Computed values

With DFT (PBEsol), we obtain for HfTi₂Nb₃C₅N [Cm] (+4.5% shear deformation between [001] and [010]) an average nearest-neighbor distance of 2.144 Å, a shortest N–neighbor distance in the first coordination shell of 2.116 Å and a maximum distance from N to its first-shell neighbors of 2.352 Å.
Calculations on Y2ScInN4 [C2/m] (+2.4% uniaxial strain along [001], other dimensions held) with DFT-LDA yield an E_strained − E_unstrained of 7.634 meV per atom and a longitudinal stress in uniaxial tension (+) or compression (−) of 7.808 GPa.
With DFT-LDA, we obtain for SnGeSSe [Pmc21] a V/N of 22.3 Å³/atom.
With DFT (PBEsol), we obtain for anatase titania [I4₁/amd] ((110)-plane biaxial strain: +0.5%) a unit cell dimension a of 3.772 Å, a unit-cell parameter c of 9.611 Å, a ρ_calc of 3.878 g/cm3, an average nearest-neighbor distance of 1.931 Å, a shortest O–neighbor distance in the first coordination shell of 1.931 Å and a maximum distance from O to its first-shell neighbors of 1.989 Å. Measurements on unstrained TiO2 (anatase, I41/amd) find a = 3.793, c = 9.512 Å and a density of 3.9 g/cm³.
With DFT (PBE), we obtain for LiRuN [P6₃mc] ((0001)-plane biaxial strain: +0.8%) (remark: without LO-TO splitting) a highest Γ-point phonon frequency of 624 1/cm.
With DFT (PBEsol), we obtain for AgCuAs₂S₂ [Pmn2₁] (-1.5% strain applied along the [100] axis) a unit cell dimension a of 3.752 Å, a cell parameter along the b axis of 11.71 Å, a unit-cell parameter c of 5.641 Å, a ρ_calc of 5.167 g/cm3, an average nearest-neighbor distance of 2.299 Å and a shortest Ag–neighbor distance in the first coordination shell of 2.464 Å.
Calculations on NbVN₂ [P6̄m2] with DFT (PBEsol) (remark: doubtful) yield a near-Fermi-level density of states (DOS, window half-width ≈ 0.2 eV) of 0.154 states/eV per atom.
With r2SCAN meta-GGA, we obtain for ferruccite (sodium fluoborate) [Cmcm] a static dielectric constant κ of 4.1.
With PET-OMAD-S (machine-learned potential), we obtain for Ga₄InAs₅ [R3m] a V/N of 23.8 Å³/atom.
Calculations on GeSi₃ [P4̄m2] with SevenNet-l3i5 (machine-learned potential) yield a V/N of 21.2 Å³/atom.
With LAK, we obtain for Pb₂MgMoO₆ [I4/m] (remark: doubtful: it includes the strain energy of another functional's geometry) a ΔHf of -2.09 eV/atom.
With PET-OMAD-S (machine-learned potential), we obtain for InGa₃N₃As [P3m1] (-1.2% strain applied along the [0001] axis) a V/N of 14.8 Å³/atom.